Q: What does r²SCAN+rVV10 give for a Ga(001)/Sr3GaN3(0001) stack (remark: this method failed a lab check: work of separation)?
A: The interfacial work of separation is 1.64 J/m2.

Task: estimate the r²SCAN+rVV10 with HSE06 band edges result for the ZrSiSe–ML GaTe interface (remark: this method failed a lab check: a barrier's change between two contacts, against spectra).
Answer: n-type Schottky barrier height 1.343 eV and p-type Schottky barrier height 0.779 eV

Task: estimate the r²SCAN+rVV10 with HSE06 band edges result for a film of PbTe(111) on Ta2O5(110).
Answer: VBO (PbTe − Ta2O5) 3.02 eV

Task: estimate the r²SCAN+rVV10 result for a trigonal Si3N4(10-10)/CdZnTe2(100) [zincblende (110)] stack.
Answer: interfacial work of separation 1.08 J/m2, minimum atom–atom distance between film and substrate 2.17 Å and dipole potential step across the interface -0.15 eV